Calculated properties

rev-vdW-DF2 gives MoOF$_{4}$* + B* → MoOF$_{3}$* + BF* on Mo(110) (remark: this method missed its lab check) a reaction barrier referenced to the separately adsorbed reactants of 0.65 eV.
optB88-vdW//rev-vdW-DF2 gives the elementary step *CH + *O → *C + *OH over Ru(0001) (remark: the same calculation in rev-vdW-DF2 missed its lab check) a reaction barrier referenced to the separately adsorbed reactants of 1.98 eV.